First-principles data

Ca3YLu2Rh6 in Cmmm was studied in PBEsol, where its lowest optical phonon at the zone centre (negative if imaginary) equals 79.55 cm⁻¹. BrI₃Mg₂ in Pm (uniaxial strain ε = -1.5% along [010]) was studied in LDA, where its energy relative to the unstrained cell equals 1.062 meV/atom and its uniaxial stress, positive in tension equals -0.758 GPa. GeIrTa in P6̄2m (in the TaNiGe lattice) was studied in r2SCAN, where its density of states within about 0.2 eV of the Fermi level equals 0.743 states/eV per atom. zirconium nickel stannide in P6₃mc was studied in MACE-MPA-0 (machine-learned potential), where its shear modulus (Hill average) equals 76.02 GPa, its Young's modulus (Hill average) equals 189.5 GPa, its elastic constant C11 equals 242.9 GPa, its elastic constant C12 equals 101.9 GPa, its elastic constant C13 equals 76.64 GPa and its elastic constant C33 equals 159.3 GPa. In experiments on ZrNiSn (half-Heusler, F-43m), the shear modulus is 75.1 GPa (isotropic polycrystal, printed as c44, RUS) and the Young's modulus is 214 GPa (polycrystal, RUS). silver iron disulfide in I4̄ was studied in LDA, where its net magnetic moment equals 0.0 μB/atom. AgBaSTe₂Y in Cmcm was studied in PBEsol (remark: doubtful), where its mean electronic relative permittivity equals 8.920 and its long-wavelength refractive index (mean over directions) equals 2.987. CuLaN in P4₂/mmc was studied in MACE-MPA-0 (machine-learned potential), where its shear modulus (Hill average) equals 38.23 GPa, its Young's modulus (Hill average) equals 100.0 GPa, its elastic constant C11 equals 177.4 GPa, its elastic constant C12 equals 54.37 GPa, its elastic constant C13 equals 55.29 GPa and its elastic constant C33 equals 113.6 GPa. Within optB88-vdW, C₂Sc₃ in P3̄m1 is found to have a volume of 16 Å³/atom.